Q: What does transition-state theory with Eckart tunneling on ωB97M-V//ωB97X-D3(BJ) give for the gas-phase reaction HfCl4 + HOSiH2OSiH2OH → Hf(OSiH2OSiH2OH)Cl3 + HCl (path: direct proton transfer from the second OH; second reactant: a molecular model of a pair of neighbouring silanols; surface modeled: silica) (remark: not checked against measurements; overstated, as the saddle lies below the reactants)?
A: The log10 of the reaction probability per collision (100 °C, high-pressure limit) is 0.0, the log10 of the reaction probability per collision (200 °C, high-pressure limit) is -0.2, the log10 of the reaction probability per collision (300 °C, high-pressure limit) is -1.0 and the log10 of the reaction probability per collision (400 °C, high-pressure limit) is -1.7.

Task: estimate the scalar-relativistic r²SCAN result for an isolated system of one neutral helium atom and one neutral magnesium atom (lowest unrestricted SCF solution located).
Answer: net number of unpaired spins (0.25 Å apart) 2, net number of unpaired spins (0.3 Å apart) 2, net number of unpaired spins (0.35 Å apart) 2, net number of unpaired spins (0.4 Å apart) 2, net number of unpaired spins (0.45 Å apart) 2 and net number of unpaired spins (0.5 Å apart) 0.00

Task: estimate the r2SCAN result for a complex of a native O interstitial and a H interstitial defect in ferroelectric orthorhombic HfO$_{2}$ (charge +1, at a 3-fold site of O, C1 symmetry, atom: the defect's H, with 1 O and 2 Hf as neighbours) (remark: the structure may be metastable in r2SCAN).
Answer: single-atom (Einstein) wavenumber (stiffest axis, with all other atoms held) 3517 cm-1, single-atom (Einstein) wavenumber (middle axis, with all other atoms held) 938 cm-1 and single-atom (Einstein) wavenumber (softest axis, with all other atoms held) 789 cm-1

Q: What does rev-vdW-DF2 give for SiI$_{3}$ adsorbed on the mixed cobalt/silicon-terminated (100) face of CoSi already covered with 7.7 oxygen atoms per square nanometer (A = 1.17 nm²) (remark: the surface itself rearranges; the layer rearranges into a lower form than its reference; the layer has a lower arrangement that the search missed)?
A: The shortest bond from adsorbate I to surface Co is 2.62 Å, the shortest bond from adsorbate I to surface Si is 3.08 Å, the shortest bond from adsorbate Si to surface Co is 2.14 Å, the shortest bond from adsorbate Si to surface Si is 2.82 Å and the longest I-Si bond length within the adsorbate is 2.78 Å.